First-principles data

* the bcc Mo(110) / fluorite AuAl2(110) junction, listed from the bottom up, matched at 4:1 surface cells, strained by up to 2.4%, close-packed rows parallel: PBEsol + Landauer transport (remark: the same calculation in r2SCAN missed its lab check on sharp joins of pure metals; an idealized interface) specific resistance 2.24 fΩ m², mean electron reflection probability (incident from the lower Mo) 76.5 %, mean electron reflection probability (incident from the upper AuAl2) 55.8 %, Landauer conductance per area 0.2955 ×10¹⁵ S/m²
* amorphous Si3N4 with 4.3 NH2 and 4.3 NH per nm², tris(acetylacetonato)ruthenium adsorbed on a full inhibitor layer of acetic acid (bound by AcOH + NH2* → C2H3O2* + NH3; 4.3 per nm²), 1.16 nm² cell, gas at 10 Pa: transition-state theory on optB88-vdW//r2SCAN+rVV10 (remark: not checked against measurements; crowded by its periodic images; one patch of a glass that a learned potential made; the slab has a lower form; with estimated vibrations) log10 of the equilibrium fractional coverage by the intact molecule, ignoring reactions (250 °C) -3.8
* Ga in place of one Al atom 4.2 Å below the Al/Ni-terminated NiAl(110) surface: RPBE on rescaled rev-vdW-DF2 geometries (remark: the same calculation in rev-vdW-DF2 missed its lab check on pure metals) substitution energy (Ga taken from gaseous GaH3 minus 3/2 H2, Al returned to solid Al) -0.57 eV
* hydroxylated (-111) surface of monoclinic HfO2 with 2.3 terminal and 2.3 bridging OH groups per nm², surface O atom (bonded to H, and to C of the adsorbate; 2.1 Å above the adsorbate-free surface's top heavy atom) beside reacted CO2 (turned into CHO3 (with OH from the slab, on Hf)), adsorbate coverage of 0.76 per nm²: PBEsol ΔSCF on r2SCAN+rVV10 geometries (remark: its lab check passed, but had no case like this; other products may be lower) core-level O 1s binding energy (from the vacuum level of the adsorbate-free surface, calibrated to one measured line) 539.33 eV, core-level O 1s binding-energy shift (relative to the substrate's own line) 3.98 eV
* reaction H2O + SiF(OH)(OSiH3)2 → SiH3(OH) + SiF(OH)2(OSiH3) in aqueous solution, solutes in molecular (undissociated) form, 1 M in pure water, implicit solvation only: LC-ωPBE-D3(BJ)/SMD//B3LYP-D4 (remark: checked against only a few measurements) Gibbs energy of reaction at 25 °C 7.0 kJ/mol
* orthorhombic YRhB4 [Pbam, #55], r²SCAN geometry, c < a < b setting: r2SCAN+SOC + Boltzmann transport with a constant mean free path (remark: not checked against measurements) transverse orbital magnetoresistance Δρ/ρ (averaged over three axes, with field times mean free path at 100 T nm) 2.1 %, transverse orbital magnetoresistance Δρ/ρ (averaged over three axes, with field times mean free path at 1000 T nm) 67 %, longitudinal orbital magnetoresistance Δρ/ρ (averaged over three axes, with field times mean free path at 100 T nm) 0.53 %, longitudinal orbital magnetoresistance Δρ/ρ (averaged over three axes, with field times mean free path at 1000 T nm) 10 %
* gas-phase unimolecular decomposition of the La(OH)2 cation to the La(OH) cation and neutral OH: ωB97M-V//ωB97X-D3(BJ) (remark: not checked against measurements) dissociation energy at 0 K 5.60 eV
* the aqueous oxidation of the Ge-Si bond of GeH(OH)2-SiH3 (a cluster model of SiGe) by H2O2, 3 further explicit waters, etchant at 1 mol/L, multistep oxidation: LC-ωPBE-D3(BJ)/SMD//B3LYP-D4 (remark: this method missed its lab check; the change with temperature is unreliable; ωB97M-V's barriers for Ge and SiGe are far above those from measured etch rates) log10 of the Eyring rate per bond in s⁻¹ (80 °C, 1 mol/L of etchant) -6.1
* cubic CaPb3 [Pm-3m, #221], structure optimized with r2SCAN: LAK (remark: the lattice has imaginary phonons at 295 K in one or more functionals) product ρλ of resistivity and mean free path (constant mean free path) 24.3 ×10⁻¹⁶ Ω m²
* pristine Si(001)(2×1), band of the Si-H stretch of SiH bonded to two Cl and Ge (one mode per cell) at the reacting site after the step SiH2Cl2(g) → SiHCl2* + H* (at neighbouring atoms of two dimers in one row (bare Ge and bare Ge)), cell area 2.4 nm²: r2SCAN+rVV10 (remark: the product may have lower forms) harmonic wavenumber 2230 cm-1, anharmonic wavenumber (Morse estimate) 2150 cm-1, harmonic wavenumber with D in place of H 1605 cm-1
* gaseous [(NbF5)2]⁻, doublet, anion of: niobium pentafluoride dimer: ωB97X-D3(BJ) least positive Hirshfeld charge on one Nb atom 0.79 e, most positive Hirshfeld charge on one Nb atom 1.02 e, least positive Hirshfeld charge on one F atom -0.34 e, most positive Hirshfeld charge on one F atom -0.24 e, lowest Hirshfeld spin population on one Nb atom 0.01, highest Hirshfeld spin population on one Nb atom 0.83
* α-quartz silica [P3_221, #154], pair made of As substituting for Si and a Si-site vacancy (AsSi–VSi), charge 0, spin 1/2, about C1 symmetry, nucleus: O with 1 O at 1.33 Å and 1 Si at 1.69 Å, part of the defect, 1.33 Å from the atom with the most spin: hybrid DFT (HSE06) principal ¹⁷O hyperfine value (smallest in size) 21.8 MHz, principal ¹⁷O hyperfine value (middle in size) 25.9 MHz, principal ¹⁷O hyperfine value (largest in size) -124 MHz, core-polarization part of the isotropic ¹⁷O hyperfine coupling 38.0 MHz
* gaseous Si(NEt2)2, name: bis(diethylamido)silicon: binary-encounter-Bethe (BEB) theory on Hartree-Fock orbitals with an ωB97M-V threshold (remark: not checked against measurements) electron-impact ionization rate coefficient (Maxwellian electrons, kT = 2 eV) 1.1e-15 m³/s, electron-impact ionization rate coefficient (Maxwellian electrons, kT = 3 eV) 6.9e-15 m³/s, electron-impact ionization rate coefficient (Maxwellian electrons, kT = 5 eV) 4e-14 m³/s, electron-impact ionization rate coefficient (Maxwellian electrons, kT = 10 eV) 2e-13 m³/s
* gaseous MoCl(CO)2, name: dicarbonylchloromolybdenum: binary-encounter-Bethe (BEB) theory on Hartree-Fock orbitals with an ωB97M-V threshold (remark: not checked against measurements; Hartree-Fock's electronic state may differ from DFT's; a ground state's spin is unsure) total electron-impact ionization cross section at 10 eV 0.143 Å², total electron-impact ionization cross section at 12 eV 0.564 Å², total electron-impact ionization cross section at 15 eV 1.97 Å², total electron-impact ionization cross section at 20 eV 4.38 Å², total electron-impact ionization cross section at 30 eV 8.31 Å², total electron-impact ionization cross section at 50 eV 11.7 Å²
* gaseous tris(methylcyclopentadienyl)scandium (Sc(MeCp)3), C atom (bonded to H, 2 C and Sc; C-C 1.41 to 1.42 Å, C-Sc 2.50 Å; one of 6 alike), isolated gas-phase molecule: PBEsol ΔSCF on r2SCAN+rVV10 geometries (remark: its lab check passed, but lacked some of these elements) core-level C 1s binding energy (from the vacuum level, calibrated to one measured line) 289.48 eV, core-level C 1s binding-energy shift (relative to C bonded to 4 H in gaseous CH4) -1.36 eV
* rhombohedral calcium disilicide [R-3m, #166], Ca-site vacancy (VCa): DFT (r2SCAN) (remark: not checked against measurements; a lower path may exist) migration volume (along c) 37.8 Å³, Vineyard attempt frequency (along c) 25 THz, magnitude of the saddle's imaginary frequency (along c) 5.4 THz
* orthorhombic ordered Hf0.5Zr0.5O2 [Cmmm, #65], H substituting for O (HO), occupying the 4g lattice site, which has 1 hafnium and 2 zirconium nearest neighbours at 2.10 Å on average: DFT (r2SCAN) Bader charge of the H atom (defect charge +1) -0.68 e
* cubic lead(II) sulfide [Fm-3m, #225], (111) coherent twin boundary with an anion twin plane, spacing between periodic images d = 31 Å: TASK on r2SCAN geometries (remark: not checked against measurements) theoretical band gap narrowing 0.066 eV, valence band edge relative to the perfect crystal's 0.030 eV, conduction band edge relative to the perfect crystal's -0.035 eV
* SiH2/Mo(321): rev-vdW-DF2 (remark: some starts fell apart, so it may be short-lived) net Bader charge on the adsorbate -0.52 e, work function change on adsorption (one adsorbate per 1.11 nm²) 0.10 eV, highest harmonic wavenumber of the adsorbate 2057 cm-1
* amorphous sp²-bonded BN, reaction B-N + NH3 → B-NH2 + H-N of one molecule with one B-N bond, at one 1.47 Å bond picked as typical, with the attacked B bonded to 3 N, and the leaving N to 3 B at angles of 110° and 122° to the bond: PBE0-D3(BJ) on r2SCAN+rVV10 geometries (remark: barely checked against measurements; the glass is a bond-switching model; other bonds change too; probably about 0.2 eV too low, to judge by coupled cluster on molecules; includes the molecule's move from another atom, where it may react more easily; the attacked bond doesn't fully break) activation barrier (from the molecule's lowest state beside the bond) 2.27 eV
* amorphous In-Ga-Zn-O (In:Ga:Zn = 1:1:2), O atom (bonded to 1 In and 3 Zn; 3.92 Å from the defect) at interstitial H (charge -1; as a hydroxyl; nearest metals Zn at 2.4 Å, Zn at 2.5 Å, Zn at 2.6 Å, In at 2.8 Å and Zn at 3.1 Å): DFT (r2SCAN) (remark: not checked against measurements; a learned potential made the glass; it may ionize in a larger cell; metals trap two of the electrons, and in HSE06 such forms are almost never as stable as charge +1; without the cell's charged background, about 0.2 eV higher per unit of positive charge; with the core hole its sign may differ) initial-state O 1s binding-energy shift (relative to its element's mean in the defect-free film) 0.04 eV, initial-state O 1s binding-energy shift (relative to the same atom without the defect) -0.06 eV
* CH3C(N)CHO + O → CH3C(N)CO + OH reaction with all species adsorbed on Cu(111): rev-vdW-DF2 (remark: not checked against measurements) reaction energy (each species adsorbed separately) 0.10 eV
* otherwise clean Si(001)-2×1 with one Ge atom occupying the closest equivalent top site that is not bonded to the site, reaction GeH3* → GeH2* + H* (decomposition of an adsorbed fragment; the group's H moves to a surface Si atom that is three or more bonds from its site, and its Ge atom bonds to a surface Ge atom that is two bonds from its site) at the two atoms of one dimer (Si-GeH3 and Si-H), 2.36 nm² surface cell: RPBE//r2SCAN+rVV10 (remark: r2SCAN+rVV10 missed its lab check on barriers; a bare dimer is flat rather than buckled in some state; a lower path may exist; a spin crossing wasn't calculated; a structure isn't fully relaxed) activation barrier 0.86 eV, reverse barrier 1.01 eV
* the reactant complex of the gas-phase silylation RhCl(PF3)2 + SiH4 → Rh(SiH3)(PF3)2 + HCl, singlet: ωB97X-D3(BJ) Rh-Cl distance (bond that the reaction breaks) 2.31 Å, Rh-Cl Mayer bond order (bond that the reaction breaks) 0.80, H-Si distance (bond that the reaction breaks) 1.79 Å, H-Si Mayer bond order (bond that the reaction breaks) 0.37, Rh-Si distance (bond that the reaction forms) 2.36 Å, Rh-Si Mayer bond order (bond that the reaction forms) 0.76